Calculated properties

We ran optB88-vdW//rev-vdW-DF2 on *CHCCHCHO → *CHCHCCH + *O over Pt(111) (remark: not checked against measurements) and found that its Δ$_{r}$E for separately adsorbed species is 0.52 eV. We ran r2SCAN on Ni on Si's site in HfSiO4 (space group I41/amd) (remark: a lower state may be missing) and found that its N$_{unpaired}$ (q = -3) is 1, its N$_{unpaired}$ (q = -4) is 0.0 and its local magnetic moment on the Ni atom in charge state -3, within its PAW sphere is 0.94 μB. When Ca-doped antipolar orthorhombic Pbca HfO$_{2}$ with 6.25% Ca on the cation sites and 3.12% charge-compensating O vacancies on the O sites (epitaxially strained to the (111) plane of the polar phase at -2% biaxial strain, in its own lowest-energy orientation, single Hf$_{30}$Ca$_{2}$O$_{62}$ SQS) is calculated with r2SCAN (remark: not checked against measurements), the smallest pseudocubic lattice constant is 4.989 Å, the second-longest pseudocubic lattice parameter is 5.080 Å and the longest pseudocubic axis is 5.217 Å. We ran RPBE molecular dynamics on one impact of a neutral 25 eV Ar atom on Si(100)-(2×1), with one H on each dimer atom, after adding 2.5 HCl per nm² (perpendicular impact, aimed 0.89 Å laterally from a H atom lying 0.8 Å beneath the top and 0.40 Å from a Si atom 2.1 Å beneath the top, 0 K slab) (remark: not checked against measurements; one trajectory, not a mean) and found that its final translational energy E$_{f}$ of scattered Ar is 1.48 eV and its fraction of incident energy retained by the reflected Ar is 5.9 %. We ran harmonic transition-state theory on r²SCAN+rVV10//rev-vdW-DF2 on TiCl$_{4}$* → TiCl$_{3}$* + Cl* on Al$_{3}$Ti(110), Al-terminated, 3.6 CH$_{3}$CH(CH$_{2}$)CH$_{3}$ nm⁻² precoverage (simulation cell of 1.4 nm² in the surface plane) (remark: the same calculation in rev-vdW-DF2 missed its lab check on clean surfaces' barriers; the layer rearranges into a higher form than its reference, and a lower one may exist; getting through the layer probably has a higher barrier; may be too fast, as any rise to the separated fragments isn't counted) and found that its lg(k$_{fwd}$/s⁻¹) at 200 °C is 2.8, its lg(k$_{fwd}$/s⁻¹) at 300 °C is 4.0, its lg(k$_{fwd}$/s⁻¹) at 400 °C is 5.0 and its base-10 logarithm of the reaction probability per incident gas molecule at 300 °C, if not blocked by the layer is -6.8. When the band of the O-H stretch of weakly hydrogen-bonded OH bonded to Si (the lower in wavenumber of 2 such; 4 modes per cell) at the reacting site after the step O-MoOCl3* + NH3 → O-MoOCl2(NH2)* + HCl (earlier: MoOCl4 binds at O-H and loses Cl as HCl) on SiO$_{2}$(101) (α-cristobalite, 4.9 single silanols/nm²) (lateral cell size 1.6 nm²) is calculated with rev-vdW-DF2 (remark: the product may have lower forms), the mean bond length ⟨r⟩ of the stretching bonds is 0.980 Å. When B on Mg's site next to Sc on Mg's site in MgO (space group Fm-3m) (charge +1, spin 1/2, about Cs symmetry, nucleus: O with 6 Mg at 2.09 to 2.12 Å, 2.99 Å from the atom with the most spin) is calculated with HSE06, the smallest-magnitude principal value of the ¹⁷O hyperfine tensor is -6.75 MHz, the oxygen-17 hyperfine interaction tensor eigenvalue with the middle absolute value is -6.76 MHz, the ¹⁷O HFC principal value A$_{ii}$ (greatest in magnitude) is -7.83 MHz and the core spin-polarisation contribution to A$_{iso}$(¹⁷O) is -0.14 MHz. We ran LAK on r²SCAN geometries on an In atom (with a share of the trapped electrons; neighbours O at 2.13 and 2.21 Å; nearest metal Ga at 3.15 Å; 2.82 Å from the defect) at interstitial H (charge -1; as a hydroxyl; nearest metals Ga at 2.4 Å, In at 2.7 Å, In at 2.8 Å, Ga at 3.0 Å and Ga at 3.1 Å) in a-InGaO (In:Ga = 1:1) (remark: such values missed their lab check, which had only other elements; a learned potential made the glass; it may ionize in a larger cell; metals trap two of the electrons, and in HSE06 such forms are almost never as stable as charge +1) and found that its C_Q (e²qQ/h) of ¹¹⁵In is 361 MHz and its quadrupole asymmetry parameter η is 0.69. We ran rev-vdW-DF2 on the band of the Si-N stretch of NH2 bonded to Si (mixed with the motion of the slab's own bonds; 6 modes per cell) at the reacting site before the step N-MoF5* + N2H4 → N-MoF4(NHNH2)* + HF (earlier: MoF6 binds at N-H and loses F as HF; one surface proton had also moved) on β-phase Si$_{3}$N$_{4}$ (0001) surface with areal densities of 6.0 NH$_{2}$/nm² and 6.0 NH/nm² (lateral cell size 1.5 nm²) (remark: not checked against measurements; less sure, as it couples to atoms that were held) and found that its absolute IR intensity A per cell (E-field perpendicular to the surface) is 70 km/mol. We ran transition-state theory on HSE06-D3(BJ)//r²SCAN+rVV10 on the reaction O-H* + O-ZnEt* → (O)2Zn* + C2H6 (later ligand exchange; following O-H* + ZnEt2 → O-ZnEt* + C2H6; the grafted Zn is bonded to one O and two OH of the surface) on hydroxylated β-Ga2O3(010), with 5.8 terminal OH and 5.8 bridging OH per nm² (1.37 nm² cell) (remark: r2SCAN+rVV10 missed its lab check on barriers; a higher saddle may lie on the way) and found that its log10 of the rate constant in s⁻¹ at 100 °C is -3.9, its log10 of the rate constant in s⁻¹ at 200 °C is -0.4, its log10 of the rate constant in s⁻¹ at 300 °C is 1.8 and its log10 of the rate constant in s⁻¹ at 400 °C is 3.4. When a Ga atom (bonded to 4 O; 3.56 Å from the defect) at an O vacancy holding one H (charge +1; as H on metal; the missing O was bonded to 3 In; nearest metals In at 2.0 Å, In at 2.1 Å, In at 2.4 Å, Ga at 3.1 Å and Zn at 3.3 Å) in amorphous 2:3:1 indium-gallium-zinc oxide is calculated with r2SCAN (remark: such values missed their lab check; a learned potential made the glass), the ⁷¹Ga C_Q is -17.3 MHz and the quadrupole asymmetry parameter η is 0.21. When gaseous RhCl2(NH2) (name: amidodichlororhodium) is calculated with binary-encounter-Bethe (BEB) theory on G0W0 levels//ωB97X-D3(BJ) (remark: not checked against measurements; a ground state's spin is unsure), the total ionization cross section at an incident electron energy of 70 eV is 15.9 Å², the total ionization cross section at an incident electron energy of 100 eV is 15.4 Å², the total ionization cross section at an incident electron energy of 200 eV is 12.3 Å², the total ionization cross section at an incident electron energy of 500 eV is 7.27 Å² and the total ionization cross section at an incident electron energy of 1000 eV is 4.41 Å². We ran B3LYP-D4/C-PCM on intermediate 3 for the H$_{2}$F$_{3}$⁻-mediated scission of the Si–N bond in Si(NHSiH$_{3}$)(NH$_{2}$)$_{2}$–NHSiH$_{3}$ (model cluster for SiNₓ) in water (3 further explicit waters, etchant at 1 mol/L, associative path; at this point: adduct) and found that its internuclear distance of the scissile Si–N bond to the leaving group is 1.824 Å. We ran LAK ΔSCF on r²SCAN geometries on a Ga atom (neighbours O at 1.87, 1.88 and 1.91 Å; H at 1.55 Å; nearest metal Ga at 3.17 Å; 1.56 Å from the defect) at an O vacancy holding one H (charge +1; as H on metal; the missing O was bonded to 2 In and 2 Ga; nearest metals Ga at 1.8 Å, Ga at 2.6 Å, In at 2.7 Å, Ga at 3.5 Å and Ga at 3.5 Å) in a-InGaO (In:Ga = 2:1) (remark: not checked against measurements; a learned potential made the glass; includes a lasting rearrangement of the glass; without the cell's charged background, about 0.2 eV higher per unit of positive charge) and found that its Ga 2p core-level binding energy shift relative to the Ga average in the defect-free film is 0.24 eV. We ran r2SCAN on a Zn atom (bonded to 4 O; 3.43 Å from the defect) at interstitial H (charge -1; as H on metal; nearest metals Zn at 1.6 Å, Zn at 1.7 Å, Ga at 2.8 Å, Ga at 3.3 Å and Zn at 3.4 Å) in amorphous Ga-Zn oxide (Ga:Zn = 1:1) (remark: not checked against measurements; a learned potential made the glass; usually not the lowest form at this charge; includes a lasting rearrangement of the glass; without the cell's charged background, about 0.2 eV higher per unit of positive charge; with the core hole its sign may differ) and found that its initial-state Zn 1s core-level shift (CLS) from the mean Zn binding energy in the defect-free film is -0.30 eV and its defect-induced initial-state shift in the Zn 1s binding energy of the same atom is -0.15 eV. When the ($\mathrm{Zr_{Al}}$ + $\mathrm{H_{i}}$) complex in α-Al$_{2}$O$_{3}$ (space group R-3c, no. 167) (charge -2, spin 1, about C3 symmetry, nucleus: O with 3 Al at 1.79 to 1.88 Å and 1 Zr at 2.15 Å, 2.15 Å from the atom with the most spin, mean of 3 alike) is calculated with HSE06, the smallest-magnitude principal value of the ¹⁷O hyperfine tensor is 0.78 MHz, the oxygen-17 hyperfine interaction tensor eigenvalue with the middle absolute value is -2.70 MHz, the ¹⁷O HFC principal value A$_{ii}$ (greatest in magnitude) is 6.29 MHz and the core spin-polarisation contribution to A$_{iso}$(¹⁷O) is 2.29 MHz.